First-principles data

Compound & Space group & Case & Method & Longitudinal speed of sound in a polycrystal [km/s] & Transverse speed of sound in a polycrystal [km/s] & Elastic Debye temperature [K] \\
\hline
TiNbMn$_2$ & P4/mmm & - & PBEsol & 6.483 & 3.309 & 465.9 \\
Cs2SrCdBr6 & Fm-3m & - & PET-MAD-S 1.6 (machine-learned potential) & 2.914 & 1.538 & 152.5 \\
zinc-blende MgSe & - & under 1.5 GPa pressure & PET-OMAD-S (machine-learned potential) & 4.484 & 1.800 & 206.6 \\
Y$_6$In$_2$GaP$_3$ & C2/m & - & HSE06 & 4.821 & 2.778 & 311.2 \\
GePb2Si2C4Sn & P1 & - & PBEsol & 5.534 & 3.266 & 427.2 \\
CaMgGa$_2$ & Fm-3m & - & PBEsol & 4.431 & 2.498 & 301.4 \\
Li2Ga2Se3S & C2 & - & PBEsol & 4.043 & 2.143 & 254.1 \\
Al$_3$ZnP$_2$ & C2/m & - & PBEsol & 5.511 & 2.406 & 318.4 \\
Ca4CuAu3Ga2 & Cm & - & PBEsol & 3.667 & 1.856 & 221.6 \\
CuPF$_6$ & Fm-3m & - & PET-MAD-S 1.6 (machine-learned potential) & 3.784 & 1.117 & 157.2 \\
Lu$_2$Rh$_2$Sb & Immm & - & PBEsol & 3.991 & 1.864 & 231.3 \\
BAl$_3$P$_3$As & Pmm2 & - & PBEsol & 7.484 & 4.199 & 525.3 \\